DFT results

Compound  System  Method  Remark  Result
α-cristobalite SiO2(101) with 4.9 F per nm²  etch step (*O)2SiF2 + CF4(g) → (*O)SiF3 + *OCF3 (CF4 breaking the Si-O back bond; once the site has reacted with 1 HF), 1.63 nm² cell  r2SCAN+rVV10  so low a frequency is only rough  lower limit of the transition-state imaginary vibrational frequency 189 cm^-1
amorphous InGaZnO4 of low density (4.75 g/cm³)  O atom (bonded to 1 In, 1 Ga and 1 Zn; 3.16 Å from the defect) at an O vacancy holding one H (charge -1; as H on metal; the missing O was bonded to 2 In and 1 Zn; nearest metals In at 2.1 Å, In at 2.1 Å, Zn at 2.2 Å, Zn at 2.7 Å and Zn at 3.6 Å)  LAK on r2SCAN geometries  such values missed their lab check; a learned potential made the glass; metals trap two of the electrons, and in HSE06 such forms are almost never as stable as charge +1  ¹⁷O quadrupole coupling constant (C_Q) 4.86 MHz
surface-hydroxylated m-HfO₂(1̄11) (2.3 OH_t and 2.3 OH_br per nm²)  C atom (in C8H13HfO; bonded to 3 H and O) of the adsorbed product of the step O-H* + Hf(MeCp)2Me(OMe) → O-Hf(MeCp)Me(OMe)* + MeCpH, surface concentration Γ = 0.76 nm⁻²  r2SCAN ΔSCF on r2SCAN+rVV10 geometries  its lab check passed, but had no case like this; the product may have lower forms  C 1s core ionization energy (relative to the vacuum level of the surface with no adsorbate, calibrated using one experimental peak) 291.35 eV
*CF₂O → *CF₂ + *O over Ru(0001)  -  rev-vdW-DF2  not checked against measurements  energy of reaction with all species adsorbed separately -0.56 eV
Si(110) with H termination away from the reaction site  reaction GeCl4(g) → GeCl3* + Cl* (dissociative adsorption) at two top atoms that surface each other across a trough (bare Si and bare Si), 1.25 nm² supercell  RPBE//r2SCAN+rVV10  r2SCAN+rVV10 missed its lab check on barriers  activation energy from the adsorbed state 0.04 eV; ΔE‡ measured from the infinitely separated reactants 0.25 eV; reverse barrier 2.17 eV; overall kinetic barrier (largest cumulative energy climb between any state and a later one) 0.25 eV